* Ir3CdN in Pm-3m: HSEsol calculated band gap E$_g$ 0.00 eV
* Al$_8$P$_3$NAs$_4$ in R3m, No. 160: PBEsol lowest optical-branch frequency at the BZ center (negative for an imaginary mode) 66.60 cm^-1
* Mg$_{11}$Co$_2$ in I$\bar{4}$3m, No. 217: SevenNet-l3i5 (machine-learned potential) lowest optical-branch frequency at the BZ center (negative for an imaginary mode) 69.90 cm^-1
* IrTaBa$_2$O$_6$ in P4/mmm, No. 123, +3% (001) biaxial strain: r2SCAN average DOS within approximately ±0.2 eV of the Fermi level 0.174 states/eV per atom, E$_{strain}$ 28.04 meV atom⁻¹, mean biaxial stress (tension positive) 10.61 GPa